## the gas-phase protolysis Ga(CH3)3 + HBr → Ga(CH3)2Br + CH4
ωB97M-V//ωB97X-D3(BJ) results
remark: this method missed its lab check on activation energies
Δ‡H at 298 K (singlet PES, referenced to separated reactants): 14.5 kJ/mol

## normal Al–O bond near the Al2SiO5/GaN interface on the (0001) face, 1.1 Å into the amorphous Al2SiO5 from interface 2, the N face, (000-1), of GaN against Al2SiO5, total charge 0, reaction: Al-O + H2 → Al-H + H-O
HSE06 + transition-state theory with a kT/h prefactor results
remark: one path at one site in one model; the bonds that change differ from those named; not checked against measurements
log10 k_f (k_f in s⁻¹, ZPE-corrected) at 125 °C: -3.2
log10 k_f (k_f in s⁻¹, ZPE-corrected) at 400 °C: 3.6

## a 2-atom Sb cluster on θ-TaN(0001), with a full layer of NH in the places of the next N, lowest form found, unreacted with the surface
r2SCAN+rVV10 results
remark: this method missed its lab check; the program warned about an electronic state; the slab's magnetism may be an artefact; an idealized termination
per-atom dissociation energy of the supported cluster into isolated adatoms: 0.79 eV
dissociation energy for loss of one atom as an isolated adatom: 1.57 eV
E_b = (E_slab + n E_atom − E_cluster/slab)/n: 1.69 eV

## α-Al2O3, vacancy–magnesium defect pair (V(O)–Mg(Al)), net spin 1 μB at charge 0 and 0 μB at charge -1
DD-r2SCAN results
mass-weighted structural difference ΔQ = (Σ m_i ΔR_i²)^½ between charge states 0 and -1: 1.75 amu^½ Å
peak atomic displacement for the 0/-1 charge-state pair: 0.22 Å

## m-HfO2, rhodium interstitial, charge 0, spin 1/2, about C1 symmetry, nucleus: Rh with 5 O at 2.11 to 2.44 Å and 2 Hf at 2.46 to 2.52 Å, part of the defect and with the most spin
r2SCAN on HSE06 geometries results
remark: this charge is never the stable one
N↑ − N↓ in the atom's Voronoi cell: 0.769 electrons

## anatase TiO2 in I41/amd, N on O's site, net spin 0 μB at charge +1 and 1 μB at charge 0, in a metastable form at charge +1
DD-r2SCAN results
remark: one charge is never the lowest (negative U); a lower electronic state was found; such values missed their lab check
PL band width W(0 K) for electron capture by the +1 state: 0.58 eV

## monoclinic ZrO2, nitrogen–lanthanum defect pair (N(O)–La(Zr)), charge +1, spin 1/2, on the O site with 3 Zr at a mean 2.09 Å, about C1 symmetry, nucleus: O with 1 N at 1.38 Å and 3 Zr at 2.29 to 2.33 Å, 1.38 Å from the atom with the most spin
PBEsol on HSE06 geometries results
isotropic hyperfine interaction with the oxygen-17 nucleus: -6.21 MHz
¹⁷O anisotropic HFCC A_aniso (A∥ = A_iso + 2A_aniso): -24.6 MHz
C_Q(¹⁷O): -10.7 MHz
N↑ − N↓ in the atom's Voronoi cell: 0.144 electrons

## RuCl2(CO)3 adsorbed on Ru(0001) with an Al precoverage of 13.2 nm⁻², 1.59 nm² cell
rev-vdW-DF2 results
remark: this method missed its lab check on clean surfaces; an adsorbed state may be short-lived; it may split as it lands; the search may have missed a lower arrangement of the layer; the clean surface's cell may differ in width
adsorption energy relative to that on the clean surface (positive = destabilized): 1.06 eV

## fluorinated r-SnO2(110) with 4.7 terminal F and 4.7 μ-F per nm², etch step *SnF2 + HCl(g) → *SnF2-Cl + H (on 1 O) (HCl splitting its H-Cl bond), at a site with one Sn that starts bonded to O at 2.02, O at 2.02, O at 2.03, O at 2.03, F at 2.08 and F at 2.08 Å, 1.29 nm² cell
HSE06-D3(BJ)//r2SCAN+rVV10 results
remark: sensitive to the slab's thickness
theoretical E_gap (thin slab, incl. surface states, before reaction): 3.25 eV
E_HOMO − E_vac of the slab before reaction: -10.97 eV
pre-reaction lowest unoccupied energy level of the slab with respect to vacuum: -7.72 eV
theoretical electronic gap of the thin slab model at the TS geometry, counting surface states: 2.10 eV
theoretical electronic gap of the thin slab model with surface-bound products, counting surface states: 1.85 eV

## wurtzite GaN in P63mc, Li on Ga's site next to interstitial Li, charge 0, spin 1/2, about Cs symmetry, nucleus: N with 3 Ga at 1.94 to 1.97 Å and 1 Li at 1.96 Å, with the most spin
PBEsol on HSE06 geometries results
¹⁴N Fermi contact hyperfine constant: 12.6 MHz
dipolar hyperfine coupling T of ¹⁴N (A∥ = A_iso + 2T): 20.4 MHz
¹⁴N NQCC: 1.40 MHz
N↑ − N↓ in the atom's Voronoi cell: 0.435 electrons

## iridium adatom on palladium (100)
DFT (PBEsol) results
remark: the same calculation in r2SCAN+rVV10 missed its lab check on metal adatoms
ΔE_ads from the free atom (negative = exothermic): -6.009 eV

## ordered ZnSe0.25S0.75 in P-43m, tantalum interstitial, an ordered alloy
r2SCAN meta-GGA results
remark: the spin is unsure; a lower state may be missing
Ta local moment for q = +2 (PAW sphere): 1.68 μ_B
Ta local moment for q = +1 (PAW sphere): 1.21 μ_B